{"formula": "TaFe2Pb3O9", "sg": "P-3m1, no. 164", "case": "neutral vacant Pb site (site 2 of 2), calculated in a cell of 30 atoms", "xc": "HSE06 hybrid DFT", "electronic DOS in a window of about ±0.4 eV centered on the Fermi energy [states/eV per atom]": 0.028, "spin polarization near EF [%]": 35.71, "net magnetic moment of the simulation cell (spin only) [Bohr magnetons]": 16, "largest local magnetic moment (spin contribution) [Bohr magnetons]": 4.047}
{"formula": "YMn2PN", "sg": "Cmcm, no. 63", "xc": "HSE06 hybrid DFT", "electronic DOS in a window of about ±0.4 eV centered on the Fermi energy [states/eV per atom]": 0.334, "spin polarization near EF [%]": 5.23, "largest local magnetic moment (spin contribution) [Bohr magnetons]": 2.536}
{"formula": "AlB2-type MgB2", "sg": "P6/mmm, no. 191", "case": "substitutional As impurity at the Mg site, 1 of 18 replaced", "xc": "GGA-PBEsol", "electronic DOS in a window of about ±0.4 eV centered on the Fermi energy [states/eV per atom]": 0.225}
{"formula": "Zr3AlO", "sg": "Cmcm, no. 63", "case": "neutral vacant Al site, calculated in a cell of 30 atoms", "xc": "GGA-PBEsol", "electronic DOS in a window of about ±0.4 eV centered on the Fermi energy [states/eV per atom]": 0.667}
{"formula": "Ca3MgPd8", "sg": "Cm, no. 8", "case": "neutral C interstitial, calculated in a cell of 36 atoms", "xc": "optB88-vdW", "electronic DOS in a window of about ±0.4 eV centered on the Fermi energy [states/eV per atom]": 0.512}
{"formula": "Y6AsSe5", "sg": "C2/m, no. 12", "case": "substitutional N impurity at the Se site (site 2 of 3), 1 of 15 replaced", "xc": "BEEF-vdW", "electronic DOS in a window of about ±0.4 eV centered on the Fermi energy [states/eV per atom]": 0.427}
{"formula": "SrCa3Pt2Pd", "sg": "R3m, no. 160", "xc": "GGA-PBEsol", "electronic DOS in a window of about ±0.4 eV centered on the Fermi energy [states/eV per atom]": 0.311, "shear modulus (VRH average) [GPa]": 24.06, "Hill Young's modulus EH [GPa]": 62.70, "highest Γ-point phonon frequency of the simulation cell [cm-1]": 214.6, "mixing energy relative to Ca4Pt2Pd and Sr4Pt2Pd in the R-3m structure [meV/atom]": 1.339, "Poisson's ratio (Hill)": 0.303}
{"formula": "Sc2AgGa", "sg": "Fm-3m, no. 225", "case": "substitutional Pb impurity at the Ga site, 1 of 8 replaced", "xc": "GGA-PBEsol", "electronic DOS in a window of about ±0.4 eV centered on the Fermi energy [states/eV per atom]": 0.827}